| Crystal | Space group | Functional | Remark | Result |
|---|---|---|---|---|
| Bi3ZrGe6O18 | P3 | r²SCAN | - | highest magnetic moment on any atom 0.23 Bohr magnetons; magnetization 0.00 T; ferromagnetic stabilization energy relative to the lowest competing magnetic order -3 meV per magnetic atom |
| Gd3O6Sc | #206 | r²SCAN | - | highest magnetic moment on any atom 6.85 Bohr magnetons; magnetization 0.00 T; ferromagnetic stabilization energy relative to the lowest competing magnetic order -5 meV per magnetic atom |
| Y2MoO5 | Pnma | r²SCAN | - | highest magnetic moment on any atom 1.10 Bohr magnetons; magnetization 0.00 T; ferromagnetic stabilization energy relative to the lowest competing magnetic order -12 meV per magnetic atom |
| Co7Fe9 | #221 | r2SCAN+rVV10 | - | highest magnetic moment on any atom 3.03 Bohr magnetons; magnetization 2.49 T; Fermi-level spin polarization magnitude 24 %; ferromagnetic stabilization energy relative to the lowest competing magnetic order 115 meV per magnetic atom |
| GaMnSi | #129 | r²SCAN | - | highest magnetic moment on any atom 2.39 Bohr magnetons; magnetization 0.62 T; Fermi-level spin polarization magnitude 35 %; ferromagnetic stabilization energy relative to the lowest competing magnetic order 35 meV per magnetic atom |
| Mo3O8ScZn | #9 | r2SCAN+U | the magnetic order is undecided | highest magnetic moment on any atom 1.64 Bohr magnetons; magnetization 0.00 T; ferromagnetic stabilization energy relative to the lowest competing magnetic order -72 meV per magnetic atom |
| Cu16MoS32Sn7Zn8 | #82 | r²SCAN | the magnetic order is undecided | highest magnetic moment on any atom 1.17 Bohr magnetons; magnetization 0.02 T; ferromagnetic stabilization energy relative to the lowest competing magnetic order 0.0 meV per magnetic atom |
| NiIr4 | I4/m | r²SCAN | - | highest magnetic moment on any atom 0.71 Bohr magnetons; magnetization 0.21 T; Fermi-level spin polarization magnitude 23 %; ferromagnetic stabilization energy relative to the lowest competing magnetic order 27 meV per magnetic atom |